DFT results

[GGA-PBE] La5Pb3 (No. 193): density of states N(E) averaged over approximately E_F ± 0.4 eV = 1.094 states/eV per atom